Calculated properties

crystal  case  functional  remark  free-surface segregation energy (interstitial, bulk Al reference, solute on the Al2O3 fracture face, negative = binding) [eV]
H at the coincidence interface of Al(111) with Al2-terminated α-Al2O3(0001)  0.83 nm² of interface per solute atom, surface cell ratio 3:1, relative rotation 30°, residual Al2O3 strain 2.8% / 2.8%  r2SCAN meta-GGA  not checked against measurements; an idealized interface, with no sites tried inside the Al2O3; the interface's composition is only metastable; the fracture surfaces are metastable; may not be fully relaxed; the host has moments that may be an artifact; the conductor would break within itself first  -1.88